Computed values

HSE06 run on AsLaORh (P4/nmm, tetragonal) finished: DOS within ~0.2 eV of E_F = 0.409 states/eV per atom
LDA run on (100) MnV10 surface (C2/m, monoclinic), 20.6 Å film finished: DOS within ~0.2 eV of E_F = 1.424 states/eV per atom
HSE06 run on YIrZn (Cmcm), (100) surface, 6.2 Å film finished: DOS within ~0.2 eV of E_F = 0.343 states/eV per atom
PBEsol run on (110) NiPtScSn surface (F-43m, cubic), 9.0 Å film finished: DOS within ~0.2 eV of E_F = 0.679 states/eV per atom
r2SCAN run on (001) PdSiSr surface (P213, cubic), 9.7 Å film finished: DOS within ~0.2 eV of E_F = 0.564 states/eV per atom
rVV10 run on CoTe (P4/nmm, tetragonal), two-dimensional structure, 1 layer finished: DOS within ~0.2 eV of E_F = 1.293 states/eV per atom
r2SCAN run on (100) Au4In surface (I4/m, tetragonal), 13.2 Å film finished: DOS within ~0.2 eV of E_F = 0.268 states/eV per atom
HSE06 run on GdPtP (P-6m2), (11-20) surface, 10.3 Å film finished: DOS within ~0.2 eV of E_F = 0.198 states/eV per atom, spin polarisation of the electronic states near the Fermi level = 11.27 %, largest on-site spin moment = 7.125 μB
HSE06 run on (11-20) C2TiZr surface (R-3m, rhombohedral), 6.4 Å film finished: DOS within ~0.2 eV of E_F = 0.125 states/eV per atom
r2SCAN run on (100) AlGa2Mn3 surface (Cmmm, orthorhombic), 5.7 Å film finished: DOS within ~0.2 eV of E_F = 0.558 states/eV per atom, spin polarisation of the electronic states near the Fermi level = -44.43 %, largest on-site spin moment = 3.929 μB
PBEsol run on Ni3Sn (Pmmn, orthorhombic) finished: DOS within ~0.2 eV of E_F = 0.636 states/eV per atom
PBEsol run on BaPtAuBiSb (P21/m) finished: DOS within ~0.2 eV of E_F = 0.346 states/eV per atom
WC run on (10-10) Mo3Nb2W4 surface (P-3m1, trigonal), 7.8 Å film finished: DOS within ~0.2 eV of E_F = 0.862 states/eV per atom
HSE06 run on Au2In2SnBi (R3m), (11-20) surface, 4.6 Å film finished: DOS within ~0.2 eV of E_F = 0.337 states/eV per atom
HSEsol run on Hf2CSn (R3m) finished: DOS within ~0.2 eV of E_F = 0.283 states/eV per atom, Fermi-surface average of v_F = 7.754 10⁵ m/s
HSE06 run on (110) HLiPd surface (P4/mmm, tetragonal), 15.6 Å film finished: DOS within ~0.2 eV of E_F = 0.113 states/eV per atom
HSE12s run on Al4CoGd2Ge2 (I4/mmm, tetragonal) finished: DOS within ~0.2 eV of E_F = 0.211 states/eV per atom, spin polarisation of the electronic states near the Fermi level = -3.74 %, largest on-site spin moment = 7.135 μB
HSE12 run on Ti3FeIr2 (P4/mmm), (110) surface, 10.3 Å film finished: DOS within ~0.2 eV of E_F = 0.443 states/eV per atom
LDA run on (110) Al5CuIrNi3 surface (P4mm, tetragonal), 8.2 Å film finished: DOS within ~0.2 eV of E_F = 0.458 states/eV per atom
r2SCAN run on (100) Fe8Pt surface (I4/mmm, tetragonal), 8.6 Å film finished: DOS within ~0.2 eV of E_F = 0.683 states/eV per atom, spin polarisation of the electronic states near the Fermi level = -62.06 %, largest on-site spin moment = 3.122 μB
LDA run on (001) CoCu3Sn6 surface (P21/c, monoclinic), 9.1 Å film finished: DOS within ~0.2 eV of E_F = 0.452 states/eV per atom
SOGGA run on ScCu3Ga2 (P63/mmc), (10-10) surface, 7.2 Å film finished: DOS within ~0.2 eV of E_F = 0.511 states/eV per atom
HSE06 run on (10-10) La3NiRh2Sn3 surface (P-62m, hexagonal), 19.4 Å film finished: DOS within ~0.2 eV of E_F = 0.423 states/eV per atom
vdW-DF-cx run on (0001) MoPd3Pt3 surface (P63/m, hexagonal), 6.7 Å film finished: DOS within ~0.2 eV of E_F = 0.840 states/eV per atom
PBEsol run on (100) NiP3W2 surface (C2/m, monoclinic), 12.1 Å film finished: DOS within ~0.2 eV of E_F = 0.582 states/eV per atom
PBEsol run on (110) AgHfZr4 surface (P4/mmm, tetragonal), 8.8 Å film finished: DOS within ~0.2 eV of E_F = 1.411 states/eV per atom
HISS run on (0001) Cu3Ga3Rh surface (P63/m, hexagonal), 10.3 Å film (remark: doubtful) finished: DOS within ~0.2 eV of E_F = 0.273 states/eV per atom
PBEsol run on SrRuIrSi2 (I-4m2), (100) surface, 12.5 Å film finished: DOS within ~0.2 eV of E_F = 0.503 states/eV per atom
HSE06 run on (110) Co4RuSi5 surface (P4/mmm, tetragonal), 8.0 Å film finished: DOS within ~0.2 eV of E_F = 0.307 states/eV per atom
PBEsol run on Sc4PdNi3 (R-3m) finished: DOS within ~0.2 eV of E_F = 0.679 states/eV per atom, shear modulus (VRH average) = 46.53 GPa, Young's modulus (Voigt–Reuss–Hill average) = 123.7 GPa, second-order elastic constant C11 = 184.5 GPa, second-order elastic constant C12 = 90.93 GPa, second-order elastic constant C13 = 86.98 GPa
r2SCAN+SOC run on (100) GeLa4Sb surface (P21/m, monoclinic), 12.2 Å film finished: DOS within ~0.2 eV of E_F = 0.831 states/eV per atom
PBEsol run on (100) Ir2Si surface (Pnma, orthorhombic), 5.3 Å film (remark: doubtful) finished: DOS within ~0.2 eV of E_F = 0.899 states/eV per atom